First-principles data

r2SCAN+SOC run on Mg₃Zn₃Se₅Te (space group P3m1, no. 156) finished: calculated band gap = 0.9 eV
HSE06 run on SrAu₂GeSn (space group Imm2, no. 44) finished: calculated band gap = 0.0 eV
MS2 run on Cs3KSe2 (space group P-4m2), on the lattice of Cs3KS2 finished: calculated band gap = 2.3 eV
evGW0@r2SCAN run on Al₃InMg₂O₈ (space group R-3m, no. 166) finished: calculated band gap = 6.2 eV